Calculated properties

r2SCAN run on Ti₂Mn₃Fe intermetallic in #194 finished: mean Bader charge (Ti) = 1.26 e, mean Bader charge (Mn) = -0.55 e, mean Bader charge (Fe) = -0.88 e
r2SCAN run on Ta4Rh2N in Fd-3m finished: mean Bader charge (Ta) = 1.21 e, mean Bader charge (Rh) = -1.49 e, mean Bader charge (N) = -1.88 e
r2SCAN run on Ba₈La intermetallic in #139 finished: mean Bader charge (Ba) = 0.19 e, mean Bader charge (La) = -1.53 e
r2SCAN run on SrCo₄Ga₈ intermetallic in #139 finished: mean Bader charge (Sr) = 1.27 e, mean Bader charge (Co) = -0.22 e, mean Bader charge (Ga) = -0.05 e